[GGA-PBEsol] W3Al4 (I4/mmm): mass density = 10.31 g/cm^3, average nearest-neighbor distance = 2.688 Å, unit-cell edge length a = 3.217 Å, cell parameter along the c axis = 20.52 Å, mean first-shell distance ⟨R⟩ for the Al site = 2.836 Å
[r2SCAN+SOC] LiMoOsAl (F-43m), +1.2% equibiaxial strain in (001): theoretical Eg = 0.00 eV
[GGA-PBEsol] RhPb2 (I4/mcm): lowest zone-center optical phonon frequency (negative if imaginary) = 67.74 cm-1
[GGA-PBEsol] MnCoNiZn (F-43m): net spin moment = 1.03 μ_B/atom